DFT results

* GdPdBi (F-43m): PBEsol+U total magnetic moment per atom 2.34 μB per atom
* (101) GdCo2B2 surface (I4/mmm), 9.9 Å film: r2SCAN meta-GGA (remark: doubtful) total magnetic moment per atom 1.40 μB per atom
* (11-20) AuCrTe2 surface (R-3m), 3.9 Å film: HSE12s total magnetic moment per atom 0.75 μB per atom
* Mn6Ga5Al (Cmmm), (010) surface, 11.4 Å film: DFT (PBEsol) total magnetic moment per atom 1.26 μB per atom
* U2Ir2Tl (P4/mbm): EV93 total magnetic moment per atom 0.62 μB per atom
* Fe4Ni, (10-11) film, about 8 Å thick ({733} on the underlying cubic axes), with Cu for the outermost Fe: GAM total magnetic moment per atom 2.10 μB per atom
* Co8Fe4Si3Ge (Pm-3m): OFR2 total magnetic moment per atom 1.43 μB per atom
* Ti3Cr5 (Im-3m): mTASK (remark: doubtful) total magnetic moment per atom 1.46 μB per atom
* Rh3Ni4, (001) thin film, about 12 Å thick ({100} on the underlying cubic axes), with Ir for the outermost Rh: HISS total magnetic moment per atom 1.07 μB per atom
* (100) URh2Ge2 surface (P4/nmm), 6.2 Å film: r2SCAN+SOC (remark: not the ground state) total magnetic moment per atom 0.58 μB per atom
* FeBi2SnO6 (P21/c), (010) surface, 9.0 Å film: DFT (PBEsol) total magnetic moment per atom 0.40 μB per atom
* (11-20) Co4Pt2Cu surface (R-3m), 6.5 Å film: r2SCAN meta-GGA total magnetic moment per atom 1.23 μB per atom
* FeIr2Ni8 (C2/m): vdW-DF total magnetic moment per atom 0.68 μB per atom
* MnFeCo4Pd2Ni8 (Fmmm): DFT (PBEsol) total magnetic moment per atom 1.12 μB per atom
* Fe3CoPtNi (Amm2): AM05 total magnetic moment per atom 1.70 μB per atom
* (001) Hf2CrN3 surface (Immm), 4.6 Å film: r2SCAN meta-GGA total magnetic moment per atom 0.63 μB per atom
* (10-10) PdNi5 surface (P-3m1), 4.4 Å film: r2SCAN meta-GGA total magnetic moment per atom 0.79 μB per atom
* LaFeIrSi2 (I-4m2), (100) surface, 12.2 Å film: BLYP (remark: doubtful) total magnetic moment per atom 0.17 μB per atom
* (100) Ti2Ag3 surface (P4/nmm), 6.7 Å film: HSE06 hybrid DFT total magnetic moment per atom 0.60 μB per atom
* HfFe4Ni (F-43m): r2SCAN meta-GGA total magnetic moment per atom 1.60 μB per atom
* PdNi4, (110) thin film, about 8 Å thick ({210} on the underlying cubic axes), with Pt for the outermost Ni: HSE06 hybrid DFT total magnetic moment per atom 0.70 μB per atom
* iron tetranitride (FeN4) (P-1), (110) surface, 3.6 Å film: DFT (PBEsol) total magnetic moment per atom 0.40 μB per atom
* (010) PtNi3 surface (C2/m), 3.9 Å film: PBEsol+SOC total magnetic moment per atom 0.68 μB per atom
* Sc2IrCo (Fm-3m), (110) surface, 11.1 Å film: DFT (PBEsol) total magnetic moment per atom 0.01 μB per atom